Calculated properties

Crystal; Space group; System; Method; Constant-relaxation-time thermoelectric power for 10²⁰ electrons/cm³ at 300 K [uV/K]; Thermopower at 300 K for hole doping of 10²⁰ cm⁻³ within the constant scattering time approximation [uV/K]
Na3Li4Ca4Bi5; I-4; temperature: 300, doping: 20; a constant relaxation time in r²SCAN with spin-orbit coupling; -106; 255
chalcopyrite CuGaTe2; I-42d; temperature: 300, doping: 20; a constant relaxation time in r²SCAN with spin-orbit coupling; -95; 89
CsSn; C2/c; temperature: 300, doping: 20; a constant relaxation time in r²SCAN; -158; 239
Cs2NiAs2; Cmcm; temperature: 300, doping: 20; a constant relaxation time in r²SCAN with spin-orbit coupling; -201; 301
SrCuAs; P63/mmc; temperature: 300, doping: 20; a constant relaxation time in r²SCAN with spin-orbit coupling; -190; 65
LiCaBi; P-62m; temperature: 300, doping: 20; a constant relaxation time in r²SCAN with spin-orbit coupling; -67; 72
ordered BaHf0.25Ti0.75O3; R3m; temperature: 300, doping: 20; a constant relaxation time in r²SCAN with spin-orbit coupling; -244; 350
Cs4Sn3Br12; R-3m; temperature: 300, doping: 20; a constant relaxation time in r²SCAN with spin-orbit coupling; -121; 220
ordered Rb0.5Na0.5InTe2; I422; temperature: 300, doping: 20; a constant relaxation time in r²SCAN with spin-orbit coupling; -51; 194
Cs2CuSb; Cmcm; temperature: 300, doping: 20; a constant relaxation time in r²SCAN with spin-orbit coupling; -206; 264